DFT results

Task: estimate the r2SCAN+rVV10 result for C24H24CoN6O4 (P-1).
Answer: elastic constant (C11) 37.1 GPa, elastic constant (C12) 24.4 GPa, elastic constant (C13) 17.4 GPa, elastic constant (C22) 49.3 GPa, elastic constant (C23) 18.5 GPa and elastic constant (C33) 35.6 GPa